Simulation summary

According to r2SCAN+rVV10 with HSE06 band edges, the PtSSe/GeI2 vdW heterojunction has an electron barrier from GeI2 into PtSSe of -0.270 eV. According to r2SCAN+rVV10, hexagonal Dy(10-10) on top of orthorhombic GeSe(100), coincidence cell 3 has a minimum distance across the interface d_min of 2.72 angstrom and an interface dipole potential step ΔV of -0.355 eV. At the r2SCAN+rVV10 level, cubic YPd3(100) on top of orthorhombic CaH2(001) (remark: this method failed a lab check: work of separation) shows a work of separation of 1.82 J/m². According to r2SCAN+rVV10 with HSE06 band edges, orthorhombic CaSnO3(010) covered by tetragonal BaWO4(001) has a hole barrier from BaWO4 into CaSnO3 of -1.13 eV and an electron barrier from CaSnO3 into BaWO4 of 0.874 eV. At the r2SCAN+rVV10 level, L-Mg2NF(001) on top of cubic KMnF3(100) shows a work of separation of 1.83 J/m², a minimum distance across the interface d_min of 2.02 angstrom and an interface dipole potential step ΔV of -0.579 eV. According to r2SCAN+rVV10 with HSE06 band edges, monolayer α-In2Se3 (tetrahedral In down) on Sn(100) (remark: this method failed a lab check: a barrier's change between two contacts, against spectra) has a barrier height Φ_Bn of 0.269 eV and a barrier height Φ_Bp of 1.27 eV. At the r2SCAN+rVV10 level, D8m W5Si3(100) on top of SiO2(001) (I-42d) (remark: this method failed a lab check: work of separation) shows a work of separation of 0.996 J/m². According to r2SCAN+rVV10, delafossite PtCoO2(01-12) on top of sulvanite-type Cu3TaTe4(110) (remark: this method failed a lab check: work of separation) has a work of separation of 0.858 J/m². At the HSE06 with r2SCAN's spin-orbit shift level, the arsenene/MgAl2Se4 vdW heterojunction shows a theoretical energy gap of MgAl2Se4 of 2.10 eV and a theoretical energy gap of arsenene of 2.12 eV. At the HSE06 + spin-orbit coupling level, the Cd0.4375Mg0.5625S0.9375Se0.0625/MgS heterojunction, coherently strained to (110)-oriented Cd0.4375Mg0.5625S0.9375Se0.0625 shows an electron barrier from Cd0.4375Mg0.5625S0.9375Se0.0625 into MgS of 0.665 eV, a hole barrier from Cd0.4375Mg0.5625S0.9375Se0.0625 into MgS of 0.489 eV, a theoretical energy gap of Cd0.4375Mg0.5625S0.9375Se0.0625 of 3.14 eV and a theoretical energy gap of MgS of 4.30 eV. According to r2SCAN+rVV10, body-centered cubic Ta(100) on top of hexagonal CuI(11-20), coincidence cell 2 has a minimum distance across the interface d_min of 2.64 angstrom and an interface dipole potential step ΔV of -0.292 eV. According to r2SCAN+rVV10, monolayer ZrS3 on Pb(111) has an unrelaxed W_sep of 0.422 J/m², a vertical distance between the monolayer and the surface of 3.31 angstrom, a WF of the contact of 3.83 eV and an E_vac(with sheet) − E_vac(without sheet) of 0.896 eV. At the r²SCAN level, Ca dissolved in Al at 500 K shows a free energy of solute segregation to grain boundaries of -1.18 eV, a segregation energy at the most favourable site of -1.44 eV and a change in crystal volume due to one solute atom of 17.4 Å3. At the r2SCAN+rVV10 with HSE06 band edges level, tetragonal SnO2(100) covered by wolframite-type ZnWO4(010) shows a hole barrier from ZnWO4 into SnO2 of 0.0917 eV and an electron barrier from SnO2 into ZnWO4 of 1.59 eV. At the r2SCAN+rVV10 with HSE06 band edges level, Fm-3m SrO(100) on C2/m Al2O3(100) shows a hole barrier from SrO into Al2O3 of 1.10 eV and an electron barrier from Al2O3 into SrO of -0.762 eV. According to r2SCAN+rVV10 with HSE06 band edges, the interface between Pd(001) and SrF2(111) has a barrier height Φ_Bn of 4.11 eV. According to r2SCAN+rVV10, hexagonal Nb3S4(10-10) on top of cubic LaH2(111) has a work of separation of 1.89 J/m², a minimum distance across the interface d_min of 2.03 angstrom and a ΔΦ (Nb3S4 relative to LaH2) of 2.42 eV. At the r2SCAN+rVV10 level, P2/c ScTaO4(110) on I-42d CuGaS2(110) shows a work of separation of 0.984 J/m², a minimum distance across the interface d_min of 1.91 angstrom and an interface dipole potential step ΔV of -0.943 eV. At the r2SCAN+rVV10 with HSE06 band edges level, monolayer HfS2 on Bi(01-12) (remark: this method failed a lab check: a barrier's change between two contacts, against spectra) shows a barrier height Φ_Bn of 0.264 eV and a barrier height Φ_Bp of 1.79 eV. According to r2SCAN+rVV10, Ag(111) on Al2O3(11−20) (corundum structure) has an interface distance d_int of 2.21 angstrom. At the r2SCAN+rVV10 level, hexagonal Pt2Ge(10-10) on top of cubic ZrO2(110) (remark: this method failed a lab check: work of separation) shows a work of separation of 1.14 J/m². According to r2SCAN+rVV10, tetragonal NbO2(100) on top of hexagonal MoTe2(0001) has a work of separation of 0.352 J/m², a minimum distance across the interface d_min of 3.24 angstrom and an interface dipole potential step ΔV of -0.504 eV. According to r²SCAN, In4Co2Sc5 in #55 has an average volume per atom of 19.7 Å³/atom. At the HSE06 + spin-orbit coupling level, the Hg0.125Zn0.4375Cd0.4375S0.4375Te0.5625/Hg0.125Mg0.875S0.25Se0.4375Te0.3125 heterojunction, coherently strained to (001)-oriented ZnTe shows an electron barrier from Hg0.125Zn0.4375Cd0.4375S0.4375Te0.5625 into Hg0.125Mg0.875S0.25Se0.4375Te0.3125 of 0.273 eV, a hole barrier from Hg0.125Zn0.4375Cd0.4375S0.4375Te0.5625 into Hg0.125Mg0.875S0.25Se0.4375Te0.3125 of 0.624 eV, a theoretical energy gap of Hg0.125Zn0.4375Cd0.4375S0.4375Te0.5625 of 1.24 eV and a theoretical energy gap of Hg0.125Mg0.875S0.25Se0.4375Te0.3125 of 2.14 eV.